Calculated properties

amorphous In-Ga-Zn oxide (In:Ga:Zn = 5:1:6), In atom (bonded to 5 O; 2.85 Å from the defect) at an O vacancy holding one H (charge -1; as H on metal; the missing O was bonded to 3 In and 1 Ga; nearest metals In at 2.2 Å, In at 2.6 Å, Ga at 2.7 Å, In at 2.8 Å and In at 3.3 Å); HSE06 on r²SCAN geometries (remark: such values missed their lab check, which had only other elements; a learned potential made the glass; it may ionize in a larger cell; metals trap two of the electrons, and in HSE06 such forms are almost never as stable as charge +1); ¹¹⁵In nuclear quadrupole coupling constant (C_Q) 158 MHz
a-InGaZnO (In:Ga:Zn = 2:1:3), In atom (bonded to 6 O; 3.63 Å from the defect) at two interstitial H from a split H2 (charge 0; as one H on metal and a hydroxyl; the metals nearest to either H are Zn at 1.7 Å, Zn at 1.8 Å, Zn at 2.2 Å, In at 2.6 Å and In at 2.8 Å); r2SCAN meta-GGA (remark: such values missed their lab check, which had only other elements; a learned potential made the glass); ¹¹⁵In nuclear quadrupole coupling constant (C_Q) 95 MHz; ηQ 0.74
a-InGaZnO (In:Ga:Zn = 3:2:1), In atom (bonded to 5 O; to 4 O without the defect; 3.50 Å from the defect) at interstitial H (charge -1; as H on metal; nearest metals In at 1.8 Å, Zn at 2.1 Å, Ga at 2.7 Å, Zn at 3.1 Å and Ga at 3.5 Å); LAK on r²SCAN geometries (remark: such values missed their lab check, which had only other elements; a learned potential made the glass; usually not the lowest form at this charge); ¹¹⁵In nuclear quadrupole coupling constant (C_Q) -376 MHz
amorphous In-Ga oxide (In:Ga = 3:1), In atom (bonded to 6 O; to 5 O without the defect; 3.68 Å from the defect) at interstitial H (charge -1; as H on metal; nearest metals In at 1.9 Å, In at 1.9 Å, In at 2.4 Å, In at 3.1 Å and In at 3.2 Å); r2SCAN meta-GGA (remark: such values missed their lab check, which had only other elements; a learned potential made the glass; usually not the lowest form at this charge); ¹¹⁵In nuclear quadrupole coupling constant (C_Q) 131 MHz; ηQ 0.63
a-InGaZnO (In:Ga:Zn = 1:3:2), In atom (bonded to 5 O; 2.68 Å from the defect) at an O vacancy (charge +2; the missing O was bonded to 1 In, 1 Ga and 2 Zn; nearest metals Ga at 2.0 Å, Zn at 2.1 Å, Zn at 2.5 Å, In at 2.7 Å and Ga at 3.5 Å); r2SCAN meta-GGA (remark: such values missed their lab check, which had only other elements; a learned potential made the glass; includes a lasting rearrangement of the glass); ¹¹⁵In nuclear quadrupole coupling constant (C_Q) -343 MHz; ηQ 0.89
amorphous In-Ga-Zn oxide (In:Ga:Zn = 1:1:2), In atom (with a share of the trapped electrons; neighbours O at 2.15, 2.24, 2.32 and 2.33 Å; nearest metal Zn at 2.67 Å; 1.89 Å from the defect) at an O vacancy with one H 3.7 Å away (charge -1; as H on metal; the missing O was bonded to 2 Ga and 1 Zn; the metals nearest to the vacant site are Zn at 1.4 Å, In at 1.9 Å, Zn at 2.3 Å, Ga at 3.0 Å and Zn at 3.3 Å); HSE06 on r²SCAN geometries (remark: such values missed their lab check, which had only other elements; a learned potential made the glass; metals trap two of the electrons, and in HSE06 such forms are almost never as stable as charge +1); ¹¹⁵In nuclear quadrupole coupling constant (C_Q) -444 MHz; ηQ 0.39
amorphous In-Ga-O with In:Ga = 1:2, In atom (bonded to 6 O; to 5 O without the defect; 3.70 Å from the defect) at an O vacancy holding one H (charge -1; as H on metal; the missing O was bonded to 3 Ga; nearest metals Ga at 1.6 Å, Ga at 2.1 Å, Ga at 2.9 Å, In at 3.1 Å and In at 3.4 Å); r2SCAN meta-GGA (remark: such values missed their lab check, which had only other elements; a learned potential made the glass; metals trap two of the electrons, and in HSE06 such forms are almost never as stable as charge +1; includes a lasting rearrangement of the glass); ¹¹⁵In nuclear quadrupole coupling constant (C_Q) -253 MHz; ηQ 0.37
amorphous In-Zn-O with In:Zn = 5:1, In atom (with a share of the trapped electrons; neighbours O at 2.11, 2.11, 2.14 and 2.18 Å; nearest metal Zn at 2.91 Å; 4.38 Å from the defect) at interstitial H (charge -1; as a hydroxyl; nearest metals Zn at 2.5 Å, Zn at 2.7 Å, In at 2.8 Å, In at 2.8 Å and In at 2.9 Å); LAK on r²SCAN geometries (remark: such values missed their lab check, which had only other elements; a learned potential made the glass; it may ionize in a larger cell; metals trap two of the electrons, and in HSE06 such forms are almost never as stable as charge +1); ¹¹⁵In nuclear quadrupole coupling constant (C_Q) 109 MHz; ηQ 0.19
amorphous In-Ga-Zn oxide (In:Ga:Zn = 3:1:1), In atom (bonded to 5 O; to 6 O without the defect; 2.76 Å from the defect) at an O vacancy (charge +2; the missing O was bonded to 4 In; nearest metals In at 2.2 Å, In at 2.4 Å, In at 2.5 Å, In at 2.8 Å and Zn at 3.3 Å); LAK on r²SCAN geometries (remark: such values missed their lab check, which had only other elements; a learned potential made the glass; includes a lasting rearrangement of the glass); ¹¹⁵In nuclear quadrupole coupling constant (C_Q) 302 MHz
amorphous In-Ga-O with In:Ga = 1:1, In atom (bonded to 5 O at 2.11 to 2.21 Å), non-defective cell, melt-quench realization 8; LAK on r²SCAN geometries (remark: such values missed their lab check, which had only other elements; a learned potential made the glass); ¹¹⁵In nuclear quadrupole coupling constant (C_Q) 117 MHz
amorphous In-Zn-O with In:Zn = 2:1, In atom (bonded to 5 O; 3.65 Å from the defect) at an O vacancy with one H 3.8 Å away (charge -1; as H on metal; the missing O was bonded to 3 In and 1 Zn; the metals nearest to the vacant site are Zn at 1.8 Å, In at 1.8 Å, In at 2.2 Å, Zn at 2.9 Å and In at 3.2 Å); LAK on r²SCAN geometries (remark: such values missed their lab check, which had only other elements; a learned potential made the glass; it may ionize in a larger cell; metals trap two of the electrons, and in HSE06 such forms are almost never as stable as charge +1); ¹¹⁵In nuclear quadrupole coupling constant (C_Q) 201 MHz
amorphous InGaZnO4 of low density (5.53 g/cm³), In atom (bonded to 6 O; 3.33 Å from the defect) at two interstitial H from a split H2 (charge 0; as one H on metal and a hydroxyl; the metals nearest to either H are Zn at 1.6 Å, Ga at 2.4 Å, Zn at 2.5 Å, Ga at 2.6 Å and Zn at 2.7 Å); r2SCAN meta-GGA (remark: such values missed their lab check, which had only other elements; a learned potential made the glass); ¹¹⁵In nuclear quadrupole coupling constant (C_Q) 138 MHz; ηQ 0.81
amorphous In-Ga-O with In:Ga = 2:1, In atom (bonded to 5 O; 3.21 Å from the defect) at interstitial H (charge -1; as H on metal; nearest metals In at 1.9 Å, In at 1.9 Å, Ga at 2.3 Å, In at 3.2 Å and Ga at 3.3 Å); r2SCAN meta-GGA (remark: such values missed their lab check, which had only other elements; a learned potential made the glass; usually not the lowest form at this charge); ¹¹⁵In nuclear quadrupole coupling constant (C_Q) 198 MHz; ηQ 0.24
a-InGaZnO (In:Ga:Zn = 2:1:2), In atom (bonded to 6 O at 2.05 to 2.42 Å), non-defective cell, melt-quench realization 7; r²SCAN with semicore states (remark: such values missed their lab check, which had only other elements; a learned potential made the glass); ¹¹⁵In nuclear quadrupole coupling constant (C_Q) -170 MHz
amorphous-phase In₂O₃, In atom (bonded to 6 O at 2.10 to 2.29 Å) (the lower in coupling of 2 such), non-defective cell, melt-quench realization 7; r²SCAN with semicore states (remark: such values missed their lab check, which had only other elements; a learned potential made the glass); ¹¹⁵In nuclear quadrupole coupling constant (C_Q) 97 MHz
a-InGaZnO (In:Ga:Zn = 4:1:1), In atom (bonded to 5 O; to 6 O without the defect; 2.85 Å from the defect) at an O vacancy with one H 2.6 Å away (charge -1; as H on metal; the missing O was bonded to 3 In and 1 Zn; the metals nearest to the vacant site are Ga at 1.7 Å, In at 1.7 Å, In at 2.5 Å, In at 2.9 Å and Zn at 3.2 Å); LAK on r²SCAN geometries (remark: such values missed their lab check, which had only other elements; a learned potential made the glass; metals trap two of the electrons, and in HSE06 such forms are almost never as stable as charge +1); ¹¹⁵In nuclear quadrupole coupling constant (C_Q) 283 MHz